Calculated properties

Crystal & Space group & Case & Method & Remark & Result \\
\hline
the reaction MoOCl4* → MoCl4* + O* on Mo(321) precovered with 7.2 Cl per nm² & - & 1.11 nm² cell & harmonic transition-state theory on RPBE//rev-vdW-DF2 & the layer rearranges into a higher form than its reference, and a lower one may exist; any barrier to entering the layer is left out; further bonds break past the saddle & log10 of the reaction probability per collision from the gas (300 °C, if the layer doesn't block it) -15.0 \\
gas-phase formation of Ta(OH)₄Br and HBr from Ta(OH)₃Br₂ and H₂O by protonolysis & - & - & PBE0-D3(BJ)//ωB97X-D3(BJ) & the same calculation in ωB97M-V missed its lab check on transition metals' reaction enthalpies & reaction enthalpy at 298 K 11.6 kJ/mol \\
HfO₂ & Pca2₁, orthorhombic & Ta–Sc defect pair (TaHf–ScHf), charge +1, spin 1/2, about C1 symmetry, nucleus: O with 1 Sc at 2.15 Å and 2 Hf at 2.24 Å, with the most spin & r2SCAN on HSE06 geometries & the electron may be partly the host's own & quadrupole coupling eQVzz/h of ¹⁷O -11.7 MHz; net spin on the atom (in its Voronoi cell) 0.711 electrons \\
β-Si3N4 & P63/m & B on Si's site next to Hf on Si's site, charge -1, atom: B with 4 N at 1.52 to 1.77 Å, part of the defect & DFT (r2SCAN) & - & Bader charge of B (ground state) 2.23 e \\
amorphous In-Zn-O with In:Zn = 1:5 & - & O atom (bonded to 4 Zn at 1.94 to 2.03 Å) (the higher in coupling of 2 such), quenched structure 5, no defects & LAK on r2SCAN geometries & such values missed their lab check; a learned potential made the glass & quadrupole coupling C_Q of ¹⁷O -0.99 MHz \\
gas-phase reaction of MoF₆ with CH₃C(O)OH to form Mo(CH₃C(O)O)F₅ by proton transfer and HF elimination & - & - & ωB97M-V//ωB97X-D3(BJ) & this method missed its lab check on transition metals' reaction enthalpies & reaction enthalpy at 298 K 32.7 kJ/mol; Gibbs energy of reaction at 100 °C and 1 bar 33.8 kJ/mol; Gibbs energy of reaction at 200 °C and 1 bar 34.3 kJ/mol; Gibbs energy of reaction at 300 °C and 1 bar 34.7 kJ/mol; Gibbs energy of reaction at 400 °C and 1 bar 35.0 kJ/mol \\
O vacancy near the interface of monoclinic ZrO₂ with its (001) face on amorphous SiO₂ & - & interface 2, 2.6 Å deep in monoclinic ZrO₂, 4 bonds to Zr & hybrid DFT (HSE06) & one site in one model; this method missed its lab check & effective correlation energy U (charge +1) 0.17 eV \\
ZrC & Fm3̄m, cubic & Au in solid solution, chemical-potential range limited by precipitation of the pure elements or by vacancies forming spontaneously, without other compounds as competing phases & optB86b-vdW on r2SCAN geometries & the same calculation in r2SCAN missed its lab check & equilibrium activation energy of diffusion by C vacancies, from its most stable site (Zr-rich) 3.35 eV; equilibrium activation energy of diffusion by C vacancies, from its most stable site (C-rich) 4.54 eV \\
bare GaN(101̄0) surface & - & band of the antisymmetric Ga-N stretch of N bonded to three Ga and Si (the higher in wavenumber of 2 such; one mode per cell) at the reacting site after the step SiMe3(NMe2) → SiMe3* + NMe2*, 1.0 nm² surface cell & rev-vdW-DF2 & not checked against measurements; the product may have lower forms & infrared intensity (per cell, field normal to the surface) 0.0 km/mol \\
4H-SiC & - & Mg–Al defect pair (MgSi–AlSi), 4H polytype, charge 0, spin 3/2, on the hexagonal site of Si and the quasi-cubic site of Si, about Cs symmetry, nucleus: Si with 4 C at 1.86 to 1.89 Å, 3.69 Å from the atom with the most spin, mean of 2 alike & r2SCAN on HSE06 geometries & the isotropic part lacks core polarization & isotropic ²⁹Si hyperfine coupling a 8.03 MHz; axial ²⁹Si hyperfine coupling b (A∥ = a + 2b) -0.48 MHz \\
rutile (TiO₂) & - & W incorporated on the Ti sublattice (WTi), charge 0, spin 1, about Cs symmetry, nucleus: Ti with 6 O at 1.99 to 2.06 Å, with the most spin & hybrid DFT (HSE06) & hardly checked against measurements for such a metal; much of the isotropic part may be the PAW potential's error; the orbital term is left out, and may be large & principal ⁴⁷Ti hyperfine value (smallest in size) 6.39 MHz; principal ⁴⁷Ti hyperfine value (middle in size) 11.6 MHz; principal ⁴⁷Ti hyperfine value (largest in size) 30.1 MHz; core-polarization part of the isotropic ⁴⁷Ti hyperfine coupling 25.1 MHz \\
hydroxyl-covered monoclinic ZrO₂(001) with 7.5 bridged OH groups per nm² & - & band of the antisymmetric Zr-O stretch of O bonded to Hf and two Zr (mixed with the skeletal bend at Hf bonded to three Cl and three O; one mode per cell) at the reacting site after the step O-H* + HfCl4 → O-HfCl3* + HCl, 1.1 nm² surface cell & DFT (PBEsol) & such values missed their lab check in r2SCAN+rVV10; the product may have lower forms; less sure, as it couples to atoms that were held & harmonic wavenumber 553 cm-1 \\
cubic Sc₂O₃ & Ia3̄, cubic & Zr–F defect pair (ZrSc–FO), ground-state structure at each charge state q & hybrid DFT (HSE06) & not checked against measurements & transition level above valence band (0/-1) 5.50 eV; pressure coefficient of the transition level's height above the valence band (0/-1) 17 meV/GPa; pressure coefficient of the transition level's depth below the conduction band (0/-1) -8 meV/GPa \\
single W adatom on Ir(111) covered by one pseudomorphic Cu layer & - & - & RPBE & not checked against measurements; the adatom is metastable, as it's lower once it enters or rearranges the surface; it may sink or react before it hops; it's partly embedded in the top layer; the added element's arrangement is assumed & hopping diffusion barrier in the easiest direction 1.493 eV; barrier for exchange with a surface atom 0.042 eV \\
amorphous SiO2 with 4.1 OH per nm² & - & band of the antisymmetric C-H stretch of CH3 bonded to O (the higher in wavenumber of 2 such; 3 modes per cell) at the reacting site after the step O-H* + O-Hf(OMe)3* → (O)2Hf(OMe)2* + MeOH (earlier: Hf(OMe)4 monomer binds at O-H and loses OMe as MeOH), 1.5 nm² cell & r2SCAN+rVV10 & such values missed their lab check in r2SCAN+rVV10; one small patch, and a learned potential made the glass; the product may have lower forms & harmonic wavenumber (intensity-weighted mean) 3070 cm-1; anharmonic wavenumber (Morse estimate) 2938 cm-1; harmonic wavenumber with D in place of H 2276 cm-1 \\
Fd-3m Ge_(1−x)Be_x with x = 0.781% (3.4×10²⁰ substitutional Be atoms per cm³) & - & neutral dopants on a regular lattice, r2SCAN cell of the dopant-free crystal, SOC off, L valley used for the CBM & DFT (r2SCAN) & the same calculation in HSE06 missed its lab check & rise of the absorption edge (undoped host with as many holes in jellium) 0.634 eV; optical effective mass (undoped host with as many holes in jellium) 0.288 m_e; unscreened plasma energy (undoped host with as many holes in jellium) 1.81 eV \\
α-Al₂O₃ & - & vacancy–Si defect pair (VAl–SiAl), charge +1, C3 symmetry, atom: the defect's Si, with 6 O as neighbours & DFT (r2SCAN) & the ground state's spin is unsure & single-atom (Einstein) wavenumber (stiffest axis, with all other atoms held) 503 cm-1; single-atom (Einstein) wavenumber (middle axis, with all other atoms held) 492 cm-1; single-atom (Einstein) wavenumber (softest axis, with all other atoms held) 461 cm-1 \\
gaseous GaMe(OtBu) & - & name: (tert-butoxo)(methyl)gallium & G0W0@ωB97X-D3(BJ)//ωB97X-D3(BJ) & not checked against measurements & binding energy of occupied level 13 (counted from the highest, with levels of like energy grouped) 22.0 eV; binding energy of occupied level 14 (counted from the highest, with levels of like energy grouped) 22.3 eV; binding energy of occupied level 15 (counted from the highest, with levels of like energy grouped) 24.5 eV; binding energy of occupied level 16 (counted from the highest, with levels of like energy grouped) 25.7 eV; binding energy of occupied level 17 (counted from the highest, with levels of like energy grouped) 25.8 eV; binding energy of occupied level 18 (counted from the highest, with levels of like energy grouped) 29.8 eV \\
Ru & P6₃/mmc, hexagonal & freestanding (112̄0) thin film (t = 0.68 nm), 5 atomic layers thick, top surface covered by an ordered fluorine overlayer at 5 atoms nm⁻² & PBEsol on rescaled r2SCAN geometries & functionals differ widely on its moments & density of states at the Fermi level (per atom of the conductor) 1.48 states/(eV atom) \\
MgO & Fm-3m & Pd on Mg's site, charge +2, atom: Mg with 6 O at 2.06 to 2.14 Å, 3.0 Å from the defect & HSE06 ΔSCF on r2SCAN geometries & such values missed their lab check, which had only other elements; the frozen core may make Mg's shifts 10 to 20% too large & core-level Mg 2p binding-energy shift (relative to the perfect crystal) 0.80 eV \\
gas-phase dissociative electron attachment e⁻ + Ni(OH)(dmap) → Ni(dmap)⁻ + OH & - & dmap: 1-dimethylamino-2-propoxo & ωB97M-V//ωB97X-D3(BJ) & not checked against measurements; a ground state's spin is unsure & thermochemical threshold energy at 0 K 3.88 eV \\
gas-phase dissociative ionization e⁻ + CoCp(CO)(SMe2) → CoCp(CO)⁺ + Me2S + 2 e⁻ & - & - & ωB97M-V//ωB97X-D3(BJ) & not checked against measurements; the double hybrid and the other functionals disagree; a ground state's spin is unsure & thermochemical threshold energy at 0 K 7.78 eV \\
Nb & Im3̄m, cubic & freestanding (110) thin film (t = 0.7 nm), thickness: 3 atomic layers, top-side adsorbate: ordered F at 6.4 atoms/nm², temperature: 300 K, transport direction: [001] & PBEsol on rescaled r2SCAN geometries & not checked against measurements & ballistic conductance per width 12.2 G₀/nm; ballistic conductance per cross-sectional area 1.36 ×10¹⁵ S/m²; ratio to the bulk's ballistic conductance per area 0.688; ratio to the bulk's conductivity (at the same constant relaxation time) 0.600; ratio to the clean film's ballistic conductance (along the same crystal direction) 0.745 \\
cubic BN (F-43m) with Zn at 3.12% of the B positions and a dopant density of 2.7 × 10²¹ /cm³ & - & periodically doped with neutral impurities, r2SCAN cell parameters from before doping, excluding SOC & LAK on r2SCAN geometries & not checked against measurements; its carriers are neither clearly free nor bound; the valence band edge is ill-defined & calculated mean energy of the minority-spin impurity band in the gap (above the valence band edge) 0.35 eV; calculated bottom of the minority-spin impurity band in the gap (above the valence band edge) 0.23 eV; calculated top of the minority-spin impurity band in the gap (above the valence band edge) 0.56 eV; filling of the minority-spin impurity band in the gap 52 %; share on Zn of the minority-spin impurity band in the gap 19 %; share on Zn's neighbors of the minority-spin impurity band in the gap 38 % \\